Computed values

Na2MgSnBr6 (R3, No. 146)
functional: hybrid DFT (HSE06)
calculated energy band gap: 3.86 eV